compound; method; unrelaxed work of separation [J/m²]; spacing [Å]; work function of the contact [eV]; change of vacuum level on adding the sheet [eV]
monolayer SnS on Sb(01-12); r2SCAN+rVV10; 0.424; 3.32; 4.23; -0.138